First-principles data

Compound  Symmetry  System  Theory  Remark  Atomic spin population (Voronoi partitioning) [electrons]  Ns↑ − Ns↓ in the atom's PAW sphere [electrons]  p-orbital spin population in the atom's PAW sphere [electrons]  Atomic d spin population ρd (PAW sphere) [electrons]
diamond cubic Si  Fd-3m  B on Si's site next to interstitial Si, charge 0, spin 1/2, about Cs symmetry, nucleus: Si with 4 Si at 2.32 to 2.35 Å, 6.67 Å from the atom with the most spin  HSE06  this charge is never the stable one  0.021  0.002  0.004  0.002